## 8-formula-unit anatase TiO$_2$ cell containing 1 substitutional Er_Ti and 1 interstitial H_i, lowest in energy of the arrangements tried, cell shape and volume relaxed, space group P1, parent anatase cell axes with a ≤ b
DFT (LDA) results
remark: not checked against measurements; functionals disagree on whether it's polar; includes local shifts around the defects
average polar displacement of Ti along a: 0.015 angstrom
average polar displacement of Ti along b: 0.034 angstrom
average polar displacement of Ti along c: 0.039 angstrom

## Al(N(CH3)2)F2 adsorbed on Al/Ni-terminated NiAl(110)
detailed balance with unit sticking on rev-vdW-DF2 results
remark: this method missed its lab check on binding energies
log10(k$_{des}$/s⁻¹) at 200 °C: -5.2
log10(k$_{des}$/s⁻¹) at 300 °C: -1.1
log10(k$_{des}$/s⁻¹) at 400 °C: 1.7

## α-AlF3(01-12) with one added AlF3 unit, reaction AlBr* + F* + HBr(g) → AlBr2* + HF(g) at the added Al atom (originally bonded to 5 F), 1.92 nm² cell
ωB97M-V//r2SCAN+rVV10 results
remark: not checked against measurements; a state may be metastable
ΔE$_{rxn}$ for the ligand-uptake step: 0.42 eV

## intermetallic Ca$_5$Hg$_3$ [I4/mcm, No. 140], DFT-r2SCAN optimised crystal structure
r2SCAN + SOC results
Fermi velocity averaged over the Fermi surface: 2.62 ×10⁵ m/s

## 4H-silicon carbide [P6$_3$mc, No. 186], $\mathrm{Va_{Si}}$-mediated $\mathrm{P_{Si}}$ diffusion, path: the lowest for long-range travel within one plane, charge -2
DFT (r2SCAN) results
remark: a rival form or path lies close; the supercell may bias an open shell's anisotropy; not checked against measurements
rate of change of the diffusion barrier with equibiaxial tensile strain in the (001) plane: 40 meV/%
minimum strain derivative of the migration barrier over orientations, uniaxial stress along [100] (tensile strain positive): -52 meV/%
upper limit over orientations of the slope of hopping barrier versus tensile strain, uniaxial loading along [100]: 143 meV/%

## tantalum vacancy on the Si/Ta-terminated (110) face of Ta$_2$Si in the CuAl$_2$ structure, most stable bulk-truncated termination
r2SCAN + transition-state theory with r2SCAN vibrations results
remark: this method missed its lab check on pure metals' adatoms; a lower path may exist; this ideal face wouldn't be stable in equilibrium
log10 of the defect diffusivity perpendicular to [001] in cm²/s at 300 °C: -45.7

## Nb (niobium) [Im-3m, No. 229], slip by 1/2[11-1] on the (112) plane
LDA on r2SCAN geometries results
remark: not checked against measurements
γ$_{usf}$ with in-plane atomic positions held fixed and relaxation along the plane normal: 851 mJ/m²

## bare Si(100), with buckled dimers (p(2×2)), reaction AsH3 → AsH2* + H*, 1.18 nm² cell, gas at 10 Pa
transition-state theory on optB88-vdW//r2SCAN+rVV10 results
remark: r2SCAN+rVV10 missed its lab check on sticking probabilities; a lower path may exist
Arrhenius E$_a$ of the reaction from the adsorbed state at 250 °C: 0.19 eV
log10 of the first-order rate constant for reaction of the adsorbed species, in s⁻¹, at 250 °C: 10.6
log10(k$_{rev}$/s⁻¹) at 250 °C: -1.0
decadic logarithm of the reaction probability per incident molecule at 250 °C: 0.0

## Si2H6 adsorbed on Ru(0001) precovered with 1.9 acac per nm², 1.59 nm² cell, acac: acetylacetonate
rev-vdW-DF2 results
remark: an adsorbate has partly split; it may split as it lands
net charge of the adsorbed species by Bader analysis: 0.51 e
ΔWF on adsorption: -0.15 eV
upper end of the adsorbate's harmonic vibrational spectrum: 2113 cm^-1

## α-cristobalite SiO$_2$(101) slab carrying 4.9 NH$_2$ per nm² of surface, surface Si atom (bonded to 3 O and N; 1.9 Å below the surface's top heavy atom; one of 4 alike)
r2SCAN ΔSCF on r2SCAN+rVV10 geometries results
remark: its lab check passed, but had no case like this; one of several forms of this termination; the surface is metastable, as it has a lower form
E$_B$(Si 2p3/2) (E$_{vac}$ = 0, calibrated to one experimental line): 106.82 eV
ΔBE(Si 2p3/2) vs. the substrate peak: -0.20 eV
Si 2p3/2 XPS shift due to initial-state effects, measured from the substrate's own peak: -0.21 eV
ΔBE_final(Si 2p3/2) vs. substrate peak: 0.01 eV

## the gas-phase dissociative ionization e⁻ + GeH3(OSiMe3) → GeH2(OSiMe3) + H⁺ + 2 e⁻
r2SCAN-D4//ωB97X-D3(BJ) results
remark: not checked against measurements
thermochemical reaction threshold ΔE(0 K): 16.99 eV

## wurtzite GaN with Mg on 12.5% of the cation sites and Ti on 12.5% of the cation sites, stress-free, one quasi-random Ga36Mg6Ti6N48 cell, single domain
DFT (LDA) results
remark: not checked against measurements
stiffness coefficient C11: 316 GPa
stiffness coefficient C12: 139 GPa
stiffness coefficient C13: 112 GPa
stiffness coefficient C33: 311 GPa
stiffness coefficient C44: 82 GPa

## two-atom system of uncharged C and O in free space, lowest-energy state found, μ > 0 for O(δ+) polarity
scalar-relativistic r2SCAN results
dipole moment at R = 0.05 Å: 0.09 D
dipole moment at R = 0.07 Å: -0.38 D
dipole moment at R = 0.1 Å: -0.74 D
dipole moment at R = 0.125 Å: -1.03 D
dipole moment at R = 0.15 Å: -1.29 D
dipole moment at R = 0.2 Å: -1.69 D

## OH-terminated m-ZrO$_2$(-111) (4.5 bridging OH nm⁻²), surface Zr atom (bonded to 6 O, and to O of the adsorbate; 1.3 Å below the adsorbate-free surface's top heavy atom) beside reacted H2O2 (split into HO2 (on Zr) and H (on O)), coverage 0.75 × 10¹⁴ cm⁻²
r2SCAN+rVV10 results
remark: other products may be lower
shortest Zr-O bond distance: 2.03 angstrom
max. Zr-O bond distance: 2.35 angstrom
surface–adsorbate Zr–O bond length: 2.45 angstrom

## O vacancy decorated with NH near the interface of amorphous Al$_2$O$_3$ on amorphous In$_3$GaZn$_2$O$_8$, 0.4 Å into the a-In$_3$GaZn$_2$O$_8$ from interface 1
hybrid DFT (HSE06) results
remark: one site in one model; not checked against measurements
binding energy of NH at the defect relative to a free NH radical (positive if bound), same charge +1 before and after: 3.56 eV
binding energy of NH at the defect relative to a free NH radical (positive if bound), same charge 0 before and after: 4.74 eV

## the gas-phase reaction ZnCl(OEt) → ZnHCl + MeCHO
PBE0-D3(BJ) results
absolute value of the TS imaginary frequency: 609 cm^-1
TS C-H bond distance (cleaving bond): 1.659 angstrom
TS Zn-O bond distance (cleaving bond): 1.991 angstrom
forming Zn-H bond length in the transition state: 1.641 angstrom